DFT results

We ran PW91 on a (11-20)-oriented hexagonal-diamond germanium surface (H-terminated 10.0 Å slab) and found that its ionization energy is 4.5 eV. We ran DFT (LDA) on a sheet of Ti2S3Se (space group Cm) (2 layers) (remark: doubtful) and found that its ionization energy is 6.1 eV. We ran DFT-PBEsol on the (010) surface of HfZrO4 (space group P21/m) (7.1 Å film) and found that its ionization energy is 5.9 eV. When a film, in (111) orientation, of disodium sulfide (thickness ≈ 11 Å, Ag substituted for the outermost Na) is calculated with DFT-PBEsol, the ionization energy is 5.4 eV. We ran vdW-DF2 on a (11-20)-oriented K<sub>2</sub>HCl surface (space group R-3m) (8.6 Å thick film) and found that its ionization energy is 4.1 eV. When KI (Fm-3m) is measured, the ionisation energy is 7.3 eV (photoemission threshold). When a (110)-oriented potassium iodide surface (space group Pm-3m) (15.4 Å thick film) is calculated with PBE+D4, the ionization energy is 5.0 eV. When a film, in (11-20) orientation, of CdZn<sub>3</sub>S<sub>4</sub> (ca. 8 Å thick, in the ordered crystal's own setting) is calculated with revPBE, the ionization energy is 6.1 eV. We ran HSE06@PBE on a (11-20)-oriented wurtzite magnesium telluride surface (16.0 Å thick film) and found that its ionization energy is 6.3 eV.